r2SCAN+rVV10 gives a Si atom (in CH3Cl2Si; bonded to C and 2 Cl, and to Si of the surface) of reacted SiMeCl3 (split into CH3Cl2Si (on Si) and Cl (on Si)) on adsorbate-free Si(100) with buckled Si-Si dimers in a p(2×2) arrangement (θ = 0.85 nm⁻²) (remark: other products may be lower) a silicon–carbon bond length of 1.85 Å, a distance from Si to its nearest bonded Cl neighbour of 2.06 Å, a maximum Si–Cl bond length of 2.08 Å, a silicon–silicon bond length to the surface of 2.33 Å and a vertical position with respect to the top non-H surface atom prior to adsorption of 1.8 Å.